DFT results

| formula | system | functional | remark | area-normalised count of contacts from film scandium to electrode tungsten [per nm²] | shortest Sc(film)–W(electrode) distance [Å] | average Sc(film)–W(electrode) contact distance [Å] |
|---|---|---|---|---|---|---|
| shorted capacitor of wurtzite Al0.67Sc0.33N (0001) on Ti-ended TiN(111) and under W(110) | 8 cation planes thick, ordered alloy with zigzag chains of the rarer cation, rock-salt TiN and bcc W strained to fit the film, abrupt single-domain model, polarized away from the top interface, at the interface that the polarization points away from | r2SCAN+rVV10 | not checked against measurements; the bottom electrode is strained by up to 5.6% | 15.7 | 2.70 | 3.31 |